Simulation summary

According to r2SCAN meta-GGA, La2MnN3 (space group Immm) (at 600 K) has an a-axis κ_ph within one 100 nm crystallite of 3.8 W/mK, a κ_L along b in a single 100 nm grain of 4.8 W/mK and a lattice contribution to the thermal conductivity along c within one grain of size 100 nm of 3.2 W/mK.

At the r2SCAN meta-GGA level, Bi₇O₅F₁₁ (space group C2) (300 K) shows an a-axis κ_ph within one 100 nm crystallite of 1.0 W/mK, a κ_L along b in a single 100 nm grain of 0.86 W/mK and a lattice contribution to the thermal conductivity along c within one grain of size 100 nm of 1.4 W/mK.

According to r2SCAN+rVV10, Al2TeS2 (space group I41md) (at 600 K) has an a-axis κ_ph within one 100 nm crystallite of 1.5 W/mK, a κ_L along b in a single 100 nm grain of 1.5 W/mK and a lattice contribution to the thermal conductivity along c within one grain of size 100 nm of 1.6 W/mK.

According to r2SCAN+rVV10, BaSr2Sb2 (space group P-3m1) (at 300 K) has an a-axis κ_ph within one 100 nm crystallite of 1.3 W/mK, a κ_L along b in a single 100 nm grain of 1.3 W/mK and a lattice contribution to the thermal conductivity along c within one grain of size 100 nm of 1.5 W/mK.